DFT results

formula  space group  theory  result  expt.
VSeF2  P1, No. 1  r2SCAN+U+rVV10  mass density 4.26 g/cm³; formation energy with respect to competing phases 69 meV per atom; density of states at the Fermi level 0.05 per eV per atom  -
niobium cobalt germanide (Nb5Co4Ge)  C2/m, No. 12  r²SCAN  mass density 8.81 g/cm³; formation energy with respect to competing phases 61 meV per atom; cohesive energy (E_coh) 5.68 eV atom⁻¹; density of states at the Fermi level 0.80 per eV per atom  -
nickel iridium oxide (Ni3IrO5)  Pca21, No. 29  r2SCAN+U  mass density 8.47 g/cm³; formation energy with respect to competing phases 81 meV per atom; density of states at the Fermi level 0.20 per eV per atom  -
tungsten mononitride (WN)  Pm-3m, No. 221  r²SCAN  mass density 14.29 g/cm³; cohesive energy (E_coh) 6.86 eV atom⁻¹; density of states at the Fermi level 0.257 per eV per atom  WN (phase not stated): density = 15940 kg/m³
Sb3Te5  P2/c, No. 13  r2SCAN+rVV10  mass density 6.27 g/cm³; formation energy with respect to competing phases 14 meV per atom; cohesive energy (E_coh) 2.72 eV atom⁻¹  -
intermetallic MgMnNi4  F-43m, No. 216  r²SCAN  mass density 7.01 g/cm³; formation energy with respect to competing phases 36 meV per atom; cohesive energy (E_coh) 4.09 eV atom⁻¹; density of states at the Fermi level 0.74 per eV per atom  -
PdCrSe3  P-31m  r2SCAN+rVV10  mass density 6.59 g/cm³; formation energy with respect to competing phases 91 meV per atom; cohesive energy (E_coh) 3.76 eV atom⁻¹; density of states at the Fermi level 0.52 per eV per atom  -
gallium titanium oxide (GaTiO3)  Pnnm, No. 58  r2SCAN+U  mass density 4.51 g/cm³; formation energy with respect to competing phases 18 meV per atom  -